Computed values

LDA predicts that YScN2 (#123) has a bulk elastic modulus of 198 GPa.

PBE+D3(BJ) gives Se (#51) a bulk elastic modulus of 51 GPa. When Se (phase not stated) is measured, the bulk modulus is 9.1 GPa (298 K, isothermal).

PET-OMat-S (machine-learned potential) predicts that ZrNbZn2 (Amm2) has a bulk elastic modulus of 110 GPa.

PBEsol gives HfSi4C5 (I-4) a bulk elastic modulus of 202 GPa.